crystal; system; functional; remark; C_Q(¹⁴N) [MHz]
β-trisilicon tetranitride; P replacing N (P_{N}), charge -1, spin 1/2, on the N site with 3 Si at a mean 1.74 Å, about C1 symmetry, nucleus: N with 3 Si at 1.70 to 1.75 Å, 1.75 Å from the atom with the most spin; PBEsol on HSE06 geometries; "this charge is never the stable one; the sign means little, as η is near 1"; -1.35